DFT results

At the MACE-MPA-0 (machine-learned potential) level, MoNi5 [Cmmm] (remark: without LO-TO splitting) shows a highest-frequency Γ mode without LO–TO splitting of 232 cm-1.